First-principles data

trigonal MgSrNa in P3m1, No. 156 (compare: mixture) was studied in PBEsol against the same mixture, where its PBEsol decomposition energy ΔE_decomp (compound minus competing-phase mixture) equals 29 meV atom⁻¹. Within DFT (PBEsol), monoclinic Ti2GaLiO6 in Cm, No. 8 is found to have a static dielectric constant κ of 27.6.